- rhombohedral AlGa$_{2}$B$_{2}$As$_{5}$ (R3m, No. 160), Ga-site Cd (site 2 of 2), 1 of 6 replaced: DFT-HSE06 (remark: doubtful) net spin moment of the cell 0.000 μB, largest spin moment on one atom 0.000 μB
- AgFeI4 (I-4), neutral Ag vacancy, 30-atom cell: DFT-HSE06 (remark: not the ground state) net spin moment of the cell 24 μB, largest spin moment on one atom 3.783 μB